First-principles data

Ga2LaSn [P4/mmm] was studied in DFT (r2SCAN), where its resistivity times mean free path along worst axis equals 10.8 ×10⁻¹⁶ Ω m². Within r²SCAN+U, YbCrO3 [Pnma] is found to have a mean Bader charge (Yb) of 2.13 e, a mean Bader charge (Cr) of 1.87 e and a mean Bader charge (O) of -1.33 e.